Computed values

AlAs (space group F-43m), Si on Al's site at the As core of the 90° Shockley partial, Burgers vector 1/6⟨112⟩, line along ⟨110⟩, glide plane (111), core structure: glide set, with the double-period reconstruction, one defect per 16.1 Å of line by r²SCAN -> distance from Si to its nearest atom (in the bulk, charge +1) 2.39 Å, Löwdin charge of Si (in the bulk, charge +1) 0.41 e
Au (space group No. 225), Si on Au's site at the 1/2⟨110⟩ 60° dislocation, slip vector 1/2⟨110⟩ on (111), line sense along ⟨110⟩, one defect per 8.7 Å of dislocation length by PBEsol -> distance from Si to its nearest atom (in the bulk) 2.84 Å, Löwdin charge of Si (in the bulk) -0.70 e
GaP (space group No. 216), Si on P's site at the Ga core of the 30° Shockley partial, Burgers vector 1/6⟨112⟩, line along ⟨110⟩, glide plane (111), core structure: glide set, with its core atoms paired along the line, one defect per 15.4 Å of line by r²SCAN -> distance from Si to its nearest atom (in the bulk, charge -1) 2.35 Å, Löwdin charge of Si (in the bulk, charge -1) -0.08 e
InP (space group No. 216), Si on In's site at the perfect screw dislocation, Burgers vector 1/2⟨110⟩, line along ⟨110⟩, core structure: glide set, reconstructed with a double period, one defect per 16.7 Å of line by r²SCAN -> distance from Si to its nearest atom (in the bulk, charge +1) 2.31 Å, Löwdin charge of Si (in the bulk, charge +1) 0.48 e